Computed values

| compound | space group | system | method | result |
|---|---|---|---|---|
| Cs2SnPbSe6 | P1, no. 1 | - | PBEsol | volume per atom 35 Å³/atom |
| CrPt5 | P4/mmm | -1% biaxial strain in the (001) plane | PBEsol | net magnetization 0.1 μ_B/atom |